Formula, System, Functional, Remark, Most negative segregation energy from an interstitial site in bulk WSi2 (negative if segregation is favoured) [eV]
"N (interstitial) at the CSL interface between WSi2(110) (tetragonal) and TaN(0001) (WC prototype, Ta-terminated)", "area per solute 0.71 nm², supercell with 4:9 surface cells, rotation angle 0.2°, in-plane strains in TaN of 3.1% and 2.3%", r2SCAN meta-GGA, "not checked against measurements; an idealized interface, with no sites tried inside the TaN", -4.54